Within r2SCAN+rVV10, W<sub>2</sub>TeSe<sub>3</sub> (P3m1) is found to have a D<sub>calc</sub> of 9.29 g/cm^3, an energy above the lowest-energy combination of other phases of 32 meV atom⁻¹ and an E<sub>coh</sub> per atom of 5.02 eV atom⁻¹. Within r2SCAN meta-GGA, ZrNiGe (Pnma) is found to have a D<sub>calc</sub> of 7.93 g/cm^3, an energy above the lowest-energy combination of other phases of 33 meV atom⁻¹, an E<sub>coh</sub> per atom of 5.56 eV atom⁻¹ and a total density of states (TDOS) at E<sub>F</sub> of 0.17 per eV per atom. Bi<sub>2</sub>GeTe<sub>4</sub> (R-3m) was studied in r2SCAN+rVV10, where its D<sub>calc</sub> equals 7.31 g/cm^3, its energy above the lowest-energy combination of other phases equals 22 meV atom⁻¹ and its E<sub>coh</sub> per atom equals 2.93 eV atom⁻¹. When Bi2GeTe4 (R-3m) is measured, the density is 7.512 g/cm³ (trigonal, calculated from X-ray cell). Cs<sub>2</sub>LiBiF<sub>6</sub> (Fm-3m) was studied in r2SCAN meta-GGA, where its D<sub>calc</sub> equals 5.61 g/cm^3, its energy above the lowest-energy combination of other phases equals 32 meV atom⁻¹ and its E<sub>coh</sub> per atom equals 3.91 eV atom⁻¹. Within r2SCAN meta-GGA, Rb<sub>3</sub>YF<sub>6</sub> (I4/mmm) is found to have a D<sub>calc</sub> of 3.25 g/cm^3, an energy above the lowest-energy combination of other phases of 113 meV atom⁻¹ and an E<sub>coh</sub> per atom of 4.62 eV atom⁻¹. Ti<sub>2</sub>VO<sub>4</sub> (Fdd2) was studied in HSE06 hybrid DFT, where its D<sub>calc</sub> equals 4.63 g/cm^3. TaSiAs (P4/nmm) was studied in r2SCAN meta-GGA, where its D<sub>calc</sub> equals 9.77 g/cm^3, its energy above the lowest-energy combination of other phases equals -48 meV atom⁻¹, its E<sub>coh</sub> per atom equals 5.71 eV atom⁻¹ and its total density of states (TDOS) at E<sub>F</sub> equals 0.24 per eV per atom. HfTe5 (Cmcm) was studied in optB86b-vdW, where its D<sub>calc</sub> equals 6.80 g/cm^3, its energy above the lowest-energy combination of other phases equals -5 meV atom⁻¹ and its total density of states (TDOS) at E<sub>F</sub> equals 0.08 per eV per atom. Experiment gives HfTe5 (Cmcm) a density of 6.806 g/cm³ (298 K, pycnometry).